[PBEsol on HSE06 geometries] BN (F-43m), C_B-C_B associate, charge +1, spin 1/2, about Cs symmetry, nucleus: B with 4 N at 1.55 to 1.60 Å, 2.56 Å from the atom with the most spin, mean of 2 alike: ¹¹B isotropic HFCC = 4.77 MHz, dipolar hyperfine coupling T of ¹¹B (A∥ = a_iso + 2T) = 1.12 MHz, ¹¹B nuclear quadrupole coupling eQV_zz/h = 0.50 MHz, atomic spin population (Voronoi partitioning) = 0.010 electrons